Calculated properties

Au5CuSn6 (P-31m) by DFT (r2SCAN) -> cell parameter a 7.487 angstrom, unit cell dimension c 5.499 angstrom, density 10.95 g/cm³, average nearest-neighbor distance 2.755 angstrom, shortest interatomic distance 2.749 angstrom